Calculated properties

DFT (r2SCAN) gives an Arᵢ center in CoAl (cobalt monoaluminide) [Pm-3m, cubic] (under 1 bar of Ar, if no compound forms) (remark: not checked against measurements; run without spin, though r2SCAN would give the crystal moments; the small cell strains the interstitial, raising its energy) a log₁₀ solubility of Ar (Ar/host atomic ratio) at 100 °C of -197.6, a log₁₀ solubility of Ar (Ar/host atomic ratio) at 400 °C of -112.4 and a log₁₀ solubility of Ar (Ar/host atomic ratio) at 800 °C of -72.9.

RPBE on rescaled r2SCAN geometries predicts that an Arᵢ center in OsAl [Pm-3m, cubic] (under 1 bar of Ar, if no compound forms) (remark: not checked against measurements; the small cell strains the interstitial, raising its energy) has a log₁₀ solubility of Ar (Ar/host atomic ratio) at 100 °C of -173.8, a log₁₀ solubility of Ar (Ar/host atomic ratio) at 400 °C of -99.1 and a log₁₀ solubility of Ar (Ar/host atomic ratio) at 800 °C of -64.5.